compound & space group & functional & ΔH_f [eV/atom] \\
\hline
BiSc3Te2 & R-3m & r2SCAN+rVV10 & -1.2 \\
Bi2SbTe & R-3m & r2SCAN meta-GGA & 0.0 \\
NbNi2B2 & I4/mmm & r2SCAN meta-GGA & -0.6 \\
Li3Ca2SbO6 & C2/m & HSE06 hybrid DFT & -2.2 \\